DFT results

Compound	Case	Method	Remark	C_Q(¹⁷O) [MHz]	Electric field gradient asymmetry parameter
amorphous InGaZnO4 (a-InGaZnO4)	O atom (bonded to 1 Ga and 3 Zn; 3.32 Å from the defect) at an O vacancy holding one H (charge +1; as H on metal; the missing O was bonded to 3 In and 1 Zn; nearest metals In at 2.1 Å, In at 2.3 Å, In at 2.4 Å, Zn at 2.4 Å and Zn at 3.0 Å)	r2SCAN meta-GGA	such values missed their lab check; a learned potential made the glass	-2.32	0.63